Computed values

1. CuVO4 (C2/c, #15): r2SCANh calculated E_gap 1.89 eV
2. chalcopyrite Ga0.5Al0.5As: DFT (r2SCAN) D_calc 4.49 g cm⁻³, cohesion energy 3.58 eV atom⁻¹
3. Ti2V2O9 (C2/m, #12): r2SCAN+rVV10 bulk modulus B_0 73 GPa
4. YCu3Al2 (Cmmm): DFT (r2SCAN) heat of formation -0.45 eV atom⁻¹
5. Ra2Hf6N9 (P-31m, #162): DFT (r2SCAN) D_calc 10.66 g cm⁻³, E_hull (compound itself excluded from the hull) 20 meV/atom, cohesion energy 6.62 eV atom⁻¹, electronic density of states at the Fermi level N(E_F) 0.10 per eV per atom
6. Li3SF (Pm-3m, #221): EOM-CCSD mean F-center absorption energy (EOM-CCSD) 5.11 eV, position of the lowest-energy component of the F-center band from equation-of-motion CCSD 5.11 eV, F-center band splitting (EOM-CCSD) 0.00 eV
7. K2CoTe3O12 (R-3m, #166): r2SCAN+U heat of formation -1.31 eV atom⁻¹
8. AgHg3InTeS4 (P1), neutral Ag vacancy, Ag-rich: r2SCAN+rVV10 formation enthalpy 0.98 eV
9. NaMgB13C (Ima2, #46), hydrogen in an interstitial position (H_i): r2SCAN+rVV10, against HSE06's band edges donor level below the CBM 0.74 eV, acceptor charge transition level referenced to the VBM 2.36 eV, min(E_T − E_V, E_C − E_T) for the deepest defect level 0.74 eV
10. K2La8O8Te5 (I4/mmm, #139): DFT (r2SCAN) magnetic moment per atom 0.00 μ_B/atom
11. Ti3SnO8 (P2, #3): r2SCAN+U shear modulus G 95 GPa, Young's modulus 248 GPa
12. ScNiAs (F-43m, #216): hybrid DFT (HSE06) atomic volume 16.2 Å3/atom
13. Y3Nb2Si3 (P63/mcm, #193): DFT (r2SCAN) heat of formation -0.66 eV atom⁻¹
14. Y2CoIn (Cmcm, #63): DFT (r2SCAN) shear modulus G 35 GPa, Young's modulus 87 GPa
15. K2C2O4 (P21/c): r2SCAN+rVV10 magnetic moment per atom 0.00 μ_B/atom
16. CsLiNi12Sb2O18 (C2/m, #12): r2SCAN+U, with faces that a learned potential relaxed and DFT didn't 5 nm particle formation energy from slabs optimized with a machine learning potential rather than DFT -1.304 eV atom⁻¹
17. CdIn2Zr2S8 (Imm2, #44): DFT (r2SCAN) heat of formation -1.22 eV atom⁻¹
18. Na16W7TeO32 (P-43m), neutral O vacancy: DFT (r2SCAN) change in total cell magnetization due to one vacancy 0.00 μ_B
19. BaPa2O6 (P-31m, #162): DFT (r2SCAN) electronic dielectric constant 3.72, lowest Γ-point optical vibrational wavenumber 74 cm-1, top of the phonon spectrum at Γ with the LO–TO correction applied 667 cm-1
20. Ba4SrGe3(1 0 2) surface (I4/mcm, #140): DFT-PBEsol surface energy σ 0.55 J m⁻²
21. CsBaSr2Mg7Al9N16 (P1): DFT (r2SCAN) shear modulus G 89 GPa, Young's modulus 218 GPa
22. Bi3AsS6(1 0 -2) surface (P21/m, #11): r2SCAN+rVV10 (remark: the crystal distorts in a learned potential) CBM depth below vacuum (semi-local functional) 4.90 eV, ionization energy (IE) calculated with a semilocal XC functional 5.62 eV
23. RbMnZnAs2(0 0 1) surface (P42/mmc, #131): DFT (r2SCAN) E_vac − E_F 1.68 eV
24. VCr4Ga2Ge2C3 (R3m, #160): DFT (LDA) shear modulus G 96 GPa, Young's modulus 247 GPa